DFT results

1. low-density a-InGaZnO4 model with ρ = 5.24 g·cm⁻³, Ga atom (neighbours O at 1.83, 1.85 and 1.93 Å; H at 1.57 Å; nearest metal Ga at 2.99 Å; 1.57 Å from the defect) at an O vacancy holding two H (charge 0; as two H on metals; the missing O was bonded to 2 Ga and 1 Zn; nearest metals Zn at 1.7 Å, Ga at 2.0 Å, Ga at 2.7 Å, Zn at 2.8 Å and Zn at 3.5 Å): DFT (r2SCAN) (remark: not checked against measurements; a learned potential made the glass; includes a lasting rearrangement of the glass; with the core hole its sign may differ) initial-state ΔBE(Ga 1s) vs. the Ga mean in the defect-free film 0.36 eV, Ga 1s binding energy shift in the initial-state approximation, relative to the same atom without the defect 0.29 eV
2. amorphous 1:1:4 indium-gallium-zinc oxide, Ga atom (bonded to 4 O; 3.86 Å from the defect) at an O vacancy holding one H (charge -1; as H on metal; the missing O was bonded to 1 In and 3 Zn; nearest metals Zn at 1.6 Å, Zn at 1.8 Å, In at 2.0 Å, Zn at 2.1 Å and Zn at 3.5 Å): DFT (r2SCAN) (remark: not checked against measurements; a learned potential made the glass; it may ionize in a larger cell; metals trap two of the electrons, and in HSE06 such forms are almost never as stable as charge +1; without the cell's charged background, about 0.2 eV higher per unit of positive charge; with the core hole its sign may differ) initial-state ΔBE(Ga 1s) vs. the Ga mean in the defect-free film 0.25 eV, Ga 1s binding energy shift in the initial-state approximation, relative to the same atom without the defect 0.18 eV
3. a-InGaO (In:Ga = 1:5), Ga atom (with a share of the trapped electrons; neighbours O at 1.85, 1.90, 2.04 and 2.31 Å; nearest metal Ga at 2.46 Å; 1.59 Å from the defect) at an O vacancy (charge 0; the missing O was bonded to 3 Ga; nearest metals Ga at 1.5 Å, Ga at 1.6 Å, Ga at 2.2 Å, Ga at 3.5 Å and Ga at 3.9 Å): DFT (r2SCAN) (remark: not checked against measurements; a learned potential made the glass; with the core hole its sign may differ) initial-state ΔBE(Ga 1s) vs. the Ga mean in the defect-free film -0.18 eV, Ga 1s binding energy shift in the initial-state approximation, relative to the same atom without the defect 0.19 eV
4. amorphous 1:4:1 indium-gallium-zinc oxide, Ga atom (neighbours O at 1.82, 1.87 and 1.94 Å; H at 1.56 Å; nearest metal Zn at 3.02 Å; 1.56 Å from the defect) at an O vacancy holding two H (charge +2; as one H on metal and a hydroxyl; the missing O was bonded to 3 Ga; nearest metals Ga at 1.8 Å, Ga at 2.4 Å, Ga at 2.8 Å, Ga at 2.9 Å and Ga at 3.1 Å): DFT (r2SCAN) (remark: not checked against measurements; a learned potential made the glass; without the cell's charged background, about 0.2 eV higher per unit of positive charge; with the core hole its sign may differ) initial-state ΔBE(Ga 1s) vs. the Ga mean in the defect-free film 0.10 eV, Ga 1s binding energy shift in the initial-state approximation, relative to the same atom without the defect -0.14 eV
5. amorphous In-Ga-Zn oxide (In:Ga:Zn = 1:3:2), Ga atom (bonded to 4 O; 3.88 Å from the defect) at an O vacancy holding one H (charge -1; as H on metal; the missing O was bonded to 2 In and 1 Ga; nearest metals Ga at 1.8 Å, In at 1.8 Å, In at 2.0 Å, Ga at 3.2 Å and Ga at 3.2 Å): DFT (r2SCAN) (remark: not checked against measurements; a learned potential made the glass; it may ionize in a larger cell; metals trap two of the electrons, and in HSE06 such forms are almost never as stable as charge +1; without the cell's charged background, about 0.2 eV higher per unit of positive charge; with the core hole its sign may differ) initial-state ΔBE(Ga 1s) vs. the Ga mean in the defect-free film 0.05 eV, Ga 1s binding energy shift in the initial-state approximation, relative to the same atom without the defect 0.14 eV
6. amorphous In-Ga-Zn oxide (In:Ga:Zn = 1:2:1), Ga atom (bonded to 4 O; to 5 O without the defect; 3.34 Å from the defect) at interstitial H (charge +1; as a hydroxyl; nearest metals In at 2.7 Å, Ga at 2.9 Å, In at 2.9 Å, Ga at 3.2 Å and Ga at 3.3 Å): DFT (r2SCAN) (remark: not checked against measurements; a learned potential made the glass; includes a lasting rearrangement of the glass; without the cell's charged background, about 0.2 eV higher per unit of positive charge; with the core hole its sign may differ) initial-state ΔBE(Ga 1s) vs. the Ga mean in the defect-free film -0.27 eV, Ga 1s binding energy shift in the initial-state approximation, relative to the same atom without the defect -0.02 eV
7. a-GaZnO (Ga:Zn = 5:1), Ga atom (bonded to 4 O; 3.04 Å from the defect) at an O vacancy holding one H (charge +1; as H on metal; the missing O was bonded to 3 Ga; nearest metals Ga at 1.7 Å, Ga at 1.8 Å, Ga at 2.2 Å, Ga at 3.5 Å and Ga at 3.5 Å): DFT (r2SCAN) (remark: not checked against measurements; a learned potential made the glass; without the cell's charged background, about 0.2 eV higher per unit of positive charge; with the core hole its sign may differ) initial-state ΔBE(Ga 1s) vs. the Ga mean in the defect-free film -0.63 eV, Ga 1s binding energy shift in the initial-state approximation, relative to the same atom without the defect 0.32 eV
8. amorphous 2:1:2 indium-gallium-zinc oxide, Ga atom (bonded to 4 O; 3.34 Å from the defect) at an O vacancy holding one H (charge +1; as H on metal; the missing O was bonded to 3 In; nearest metals In at 2.1 Å, In at 2.1 Å, In at 2.6 Å, In at 3.3 Å and Zn at 3.5 Å): DFT (r2SCAN) (remark: not checked against measurements; a learned potential made the glass; without the cell's charged background, about 0.2 eV higher per unit of positive charge; with the core hole its sign may differ) initial-state ΔBE(Ga 1s) vs. the Ga mean in the defect-free film 0.18 eV, Ga 1s binding energy shift in the initial-state approximation, relative to the same atom without the defect 0.06 eV
9. amorphous 2:1:1 indium-gallium-zinc oxide, Ga atom (bonded to 4 O; 2.72 Å from the defect) at an O vacancy holding one H (charge -1; as H on metal; the missing O was bonded to 1 In and 2 Ga; nearest metals Ga at 1.9 Å, In at 2.0 Å, Ga at 2.7 Å, Zn at 3.1 Å and Zn at 3.3 Å): DFT (r2SCAN) (remark: not checked against measurements; a learned potential made the glass; it may ionize in a larger cell; metals trap two of the electrons, and in HSE06 such forms are almost never as stable as charge +1; without the cell's charged background, about 0.2 eV higher per unit of positive charge; with the core hole its sign may differ) initial-state ΔBE(Ga 1s) vs. the Ga mean in the defect-free film -0.05 eV, Ga 1s binding energy shift in the initial-state approximation, relative to the same atom without the defect 0.10 eV
10. a-Ga2O3, Ga atom (bonded to 4 O; 3.39 Å from the defect) at an O vacancy holding two H (charge 0; as two H on metals; the missing O was bonded to 3 Ga; nearest metals Ga at 1.6 Å, Ga at 1.8 Å, Ga at 2.7 Å, Ga at 2.8 Å and Ga at 3.4 Å): DFT (r2SCAN) (remark: not checked against measurements; a learned potential made the glass; with the core hole its sign may differ) initial-state ΔBE(Ga 1s) vs. the Ga mean in the defect-free film 0.37 eV, Ga 1s binding energy shift in the initial-state approximation, relative to the same atom without the defect 0.01 eV
11. a-GaZnO (Ga:Zn = 1:2), Ga atom (with a share of the trapped electrons; neighbours O at 1.83, 1.90 and 1.91 Å; nearest metal Ga at 2.46 Å; 1.74 Å from the defect) at an O vacancy holding one H (charge -1; as H on metal; the missing O was bonded to 2 Ga and 1 Zn; nearest metals Ga at 1.6 Å, Ga at 1.7 Å, Zn at 2.1 Å, Zn at 2.6 Å and Zn at 3.5 Å): DFT (r2SCAN) (remark: not checked against measurements; a learned potential made the glass; metals trap two of the electrons, and in HSE06 such forms are almost never as stable as charge +1; without the cell's charged background, about 0.2 eV higher per unit of positive charge; with the core hole its sign may differ) initial-state ΔBE(Ga 1s) vs. the Ga mean in the defect-free film -0.17 eV, Ga 1s binding energy shift in the initial-state approximation, relative to the same atom without the defect 0.06 eV
12. amorphous 4:2:3 indium-gallium-zinc oxide, Ga atom (bonded to 4 O; 3.78 Å from the defect) at interstitial H (charge +1; as a hydroxyl; nearest metals Zn at 2.5 Å, In at 2.6 Å, Ga at 2.6 Å, In at 3.3 Å and Ga at 3.4 Å): DFT (r2SCAN) (remark: not checked against measurements; a learned potential made the glass; includes a lasting rearrangement of the glass; without the cell's charged background, about 0.2 eV higher per unit of positive charge; with the core hole its sign may differ) initial-state ΔBE(Ga 1s) vs. the Ga mean in the defect-free film -0.18 eV, Ga 1s binding energy shift in the initial-state approximation, relative to the same atom without the defect 0.03 eV
13. a-InGaO (In:Ga = 3:1), Ga atom (bonded to 4 O; 3.51 Å from the defect) at an O vacancy (charge +2; the missing O was bonded to 3 In; nearest metals In at 2.3 Å, In at 2.5 Å, In at 2.6 Å, In at 2.6 Å and Ga at 3.5 Å): DFT (r2SCAN) (remark: not checked against measurements; a learned potential made the glass; without the cell's charged background, about 0.2 eV higher per unit of positive charge; with the core hole its sign may differ) initial-state ΔBE(Ga 1s) vs. the Ga mean in the defect-free film 0.08 eV, Ga 1s binding energy shift in the initial-state approximation, relative to the same atom without the defect 0.09 eV
14. a-InGaO (In:Ga = 1:1), Ga atom (bonded to 6 O; 3.76 Å from the defect) at an O vacancy (charge 0; the missing O was bonded to 4 In; nearest metals In at 1.7 Å, In at 2.1 Å, In at 2.5 Å, In at 2.6 Å and Ga at 3.8 Å): DFT (r2SCAN) (remark: not checked against measurements; a learned potential made the glass; includes a lasting rearrangement of the glass; with the core hole its sign may differ) initial-state ΔBE(Ga 1s) vs. the Ga mean in the defect-free film -0.09 eV, Ga 1s binding energy shift in the initial-state approximation, relative to the same atom without the defect 0.07 eV